Simulation summary

Br2 adsorbed on the Ru(0001)(2×2)-O surface with O in hcp hollows at 1/4 ML, coverage 0.99 per nm², reacted: split into 2 × Br (on Ru), 1 Br-Br bond opened by r²SCAN+rVV10 (remark: not checked against measurements) -> reactive adsorption energy from the gas (negative if exothermic) -4.32 eV
adsorbed SiHN(C(CH3)(NCH3))(CH3) on the Ni/Si-terminated (111) surface of NiSi by r²SCAN+rVV10//rev-vdW-DF2 (remark: the same calculation in rev-vdW-DF2 missed its lab check; the surface itself rearranges) -> formation energy (against CH4(g), NH3(g), SiH4(g) and H2(g)) 2.36 eV